Calculated properties

We ran r²SCAN on a neutral Bi interstitial (Bi_i) in La6P3As2Bi (C2/m, no. 12) (36-atom cell, from the pure elements) and found that its formation energy is 2.8 eV. We ran SCAN+rVV10 on La2Ag3GaAl4 (P-4m2, no. 115) and found that its density of states within about 0.4 eV of the Fermi level is 0.453 states/eV per atom. When La2BiTe (I41/amd, no. 141) is calculated with GGA-PBEsol, the bulk modulus is 57 GPa. We ran GGA-PBEsol on the (110) facet of FrK2As (Fm-3m, no. 225) (5.9 Å film) (remark: doubtful: the gap is so narrow that the bands may be crossed or inverted) and found that its calculated smallest direct gap is 0.030 eV. When the (0001) surface of Fe2Ga3 (P-3m1) (19.5 Å film) is calculated with optB86b-vdW (remark: doubtful: it includes the strain energy of another functional's geometry), the surface energy is 1.8 J/m². When neutral antisite Ge on the C sublattice (Ge_C) (site 7 of 7) in Sn2Si6C7Ge (R3m, no. 160) (48-atom cell) is calculated with HSE, the density of states within about 0.4 eV of the Fermi level is 0.081 states/eV per atom. When a Hf-on-Ta substitution (Hf_Ta) in TaRhAl2 (P4/mmm, no. 123) (1 in 8) is calculated with r²SCAN, the lattice constant a is 2.930 Å, the lattice constant c is 6.967 Å, the mean distance from the doped site to its 12 nearest neighbours is 2.908 Å and the change in volume per atom is 0.766 %. We ran MACE-MPA-0+D3(BJ) (machine-learned potential) on a Ba-on-Ti substitution (Ba_Ti) in cubic TiS2 (Fd-3m, no. 227) (1 in 16) and found that its substitution energy is 1.7 eV. We ran GGA-PBEsol on a thin film exposing the (111) face of Cs2MnBr6 (about 12 Å thick (on the ordered crystal's own axes), with Rb for the outermost Cs) and found that its mean distance to the nearest neighbour is 2.691 Å, its height between the outermost atoms is 8.899 Å and its distance from a replaced site to the nearest atom of the rest of the film is 3.481 Å. When a Sb-on-Al substitution (Sb_Al) (site 1 of 3) in WAl5 (P6322, no. 182) (1 in 30) is calculated with r2SCAN+SOC, the density of states within about 0.4 eV of the Fermi level is 0.230 states/eV per atom. We ran LDA on the (11-20) facet of MgHfAs2 (R-3m, no. 166) (7.6 Å film) and found that its electron affinity is 4.5 eV. When a two-dimensional (2D) nanosheet of CoCl3 (P-31m, no. 162) (2 layers) is calculated with HISS, the electron affinity is 4.8 eV.